Computed values

| Compound | Symmetry | System | Functional | Strain-induced change in total energy [meV per atom] | Mean biaxial stress (tension positive) [GPa] |
|---|---|---|---|---|---|
| monoclinic Ag5Cu3 | P2/m | +1.6% biaxial strain in the (001) plane, other dimensions held | PET-OMAD-S (machine-learned potential) | 6.325 | 4.117 |